Calculated properties

- NEt3 adsorbed on amorphous SiO2 with 4.1 Si-CH3 per nm², 0.69 intact molecules per nm²: rev-vdW-DF2//r²SCAN+rVV10 (remark: not checked against measurements; one small patch, and a learned potential made the glass) adsorption energy (negative if bound) -0.57 eV